crystal	symmetry	case	functional	result
Y3RhGa3Si2	P31m	neutral Y interstitial, 27-atom cell	PBEsol	density of states within about 0.4 eV of the Fermi level 0.395 states/eV per atom
Sr₂In₄O₇N	P1	two widely spaced dopants	PET-OMat-S+D3(BJ) (machine-learned potential)	interaction energy of the pair (negative for attraction) 0.076 eV
Pt2Sn3	R-3c	(10-11) surface, 8.3 Å film	PET-OMat-S (machine-learned potential)	surface energy 0.78 J/m2
intermetallic WMoIrAg	Pmm2	neutral Mo on the W site (next to 6 Ag, 2 Ir and 4 W), 32-atom supercell	r²SCAN	mean outward shift of the defect site's first shell of neighbours 0.001 Å; largest shift of a host atom 0.010 Å
U₂PN₂	P3̄m1	(101̄1) surface plane, 8.7 Å slab	r²SCAN	net moment 0.60 μB/atom
HCoOCl	P6₃mc	(112̄0) surface plane, 6.6 Å slab	r²SCAN	surface energy 0.36 J/m2
Cu₂CdGeSTe₃	Cm	-	PBEsol	energy of formation -0.19 eV/atom
TaMoSe₄ (tantalum molybdenum selenide)	Pmma	2D sheet, N = 4 layers	OFR2	calculated band gap 0.00 eV
NbNiSi	Pnma	-	r²SCAN	lattice constant a 6.212 Å; lattice constant b 3.668 Å; lattice constant c 7.044 Å; density 7.435 g/cm³; mean distance to the nearest neighbour 2.399 Å; shortest distance between two atoms 2.283 Å
Fe5Co4Ni	P4/m	(110) surface, 8.8 Å film	HSEsol	net moment 2.47 μB/atom
L12 MnNi₃	-	Zn on the Mn site, 1 of 8 replaced	r²SCAN+rVV10	density of states within about 0.4 eV of the Fermi level 0.683 states/eV per atom; spin polarisation near the Fermi level -26.48 %; net spin moment of the cell 39.36 μB; largest spin moment on one atom 3.598 μB
intermetallic WRhAl₂	Cmmm	-	PBEsol	volume 14.2 Å³/atom
Bi2Te3-type In₂Te₃	R3̄m	2D sheet, N = 2 layers	r²SCAN+D3(BJ)	mean distance to the nearest neighbour 2.925 Å; height between the outermost atoms 16.66 Å; mean spacing of the layers 9.746 Å
FePtSb6	C2/m	Co substituting for Pt, 1 in 4	MS1	net spin moment of the cell 0.964 μB; largest spin moment on one atom 1.128 μB
intermetallic Ta₆W₅Al	C2/m	-	r²SCAN	lattice constant a 7.899 Å; lattice constant b 13.73 Å; lattice constant c 4.549 Å
intermetallic SrIrIn₂	Cmcm	(001) surface plane, 12.1 Å slab	HSE06	density of states within about 0.2 eV of the Fermi level 0.473 states/eV per atom